DFT results

Within vdW-DF2, SrCu3Ge4O12 [Im-3] is found to have a maximum atom-resolved spin moment of 0.585 Bohr magnetons.
Measurements on unstrained KMnCl3 (α, Pnma) find an ordered moment of 4.6 μB (for Mn). cubic perovskite potassium manganese trichloride (-2% (111) biaxial strain) was studied in hybrid DFT (HSE06), where its maximum atom-resolved spin moment equals 4.556 Bohr magnetons, its strain energy equals 3.885 meV/atom and its direction-averaged in-plane stress σip (positive for tension) equals -1.245 GPa.
Within DFT (PBEsol), Cs3RbRhO4 [Cm, no. 8] ([010], [100] shear strain component = +3.6%) is found to have a maximum atom-resolved spin moment of 1.525 Bohr magnetons, a strain energy of 1.004 meV/atom and a shear stress of 0.389 GPa.
Y2MnS4 [Fd-3m, no. 227] (under uniaxial strain of +2% in the [001] direction) was studied in hybrid DFT (HSE06), where its maximum atom-resolved spin moment equals 4.306 Bohr magnetons.
Within DD-RSH-CAM, cesium tetrabromomanganate (Cs2MnBr4) [I4/mmm, no. 139] (remark: not the ground state) is found to have a maximum atom-resolved spin moment of 4.698 Bohr magnetons.
CrIr5 [Cmmm, no. 65] (parallel (FM) spin order) was studied in PBEsol+SOC, where its maximum atom-resolved spin moment equals 1.186 Bohr magnetons and its maximum absolute m_orb over all atomic sites equals 0.064 Bohr magnetons.
Within DFT (PBEsol), Sc2MnTeO8 [Cmmm, no. 65] (ferromagnetic order) is found to have a maximum atom-resolved spin moment of 2.726 Bohr magnetons and a median optical transition energy of 5.599 eV.
Within HSEsol, Fe2Pt [Fd-3m] (spins parallel) is found to have a maximum atom-resolved spin moment of 2.948 Bohr magnetons.
Within DFT (r2SCAN), SrPbLa2CoTe2O12 [R3, no. 146] (remark: doubtful: two programs disagree under PBEsol) is found to have a maximum atom-resolved spin moment of 2.635 Bohr magnetons.
Within BEEF-vdW, CrPd6Zn [P4/mmm, no. 123] (parallel (FM) spin order) is found to have a maximum atom-resolved spin moment of 2.560 Bohr magnetons.
Within PBEsol+U, InMnVF6 [P312, no. 149] (under uniaxial strain of -2.4% in the [11-20] direction) is found to have a maximum atom-resolved spin moment of 4.679 Bohr magnetons.
K2NaUF6 [Fm-3m, no. 225] was studied in hybrid DFT (HSE06), where its maximum atom-resolved spin moment equals 2.303 Bohr magnetons.